First-principles data

When the reaction Co(iPr-dad)2* → Co(CH3CH(CH3)NCHCNCH(CH3)CH3)(iPr-dad)* + H* on Si-terminated CoSi2(111) precovered with 16.1 Si per nm² (1.49 nm² cell, iPr-dad: 1,4-diisopropyl-1,4-diazabutadiene) is calculated with RPBE//rev-vdW-DF2 (remark: the barrier may be too high, as the path starts above the reactants' lowest state; it binds differently on the clean surface), the energy of the transition state less that on the clean surface, both relative to the gas is 0.32 eV.